Computed values

At the rev-vdW-DF2 level, the reaction TaNF* → TaN* + F* on N-terminated ε-TaN(10-11) shows a Ta-F distance in the transition state (breaking bond) of 2.76 Å, a magnitude of the transition state's imaginary frequency (rigid slab) of 137 cm-1, a net Bader charge on the adsorbate in the transition state of -1.13 e and a zero-point correction to the forward barrier of -0.01 eV.